Na3SCl in P63mc by r2SCAN+rVV10 => D_calc 1.76 g/cc, energy relative to competing phases 84 meV/atom, cohesive energy of the solid 3.09 eV/atom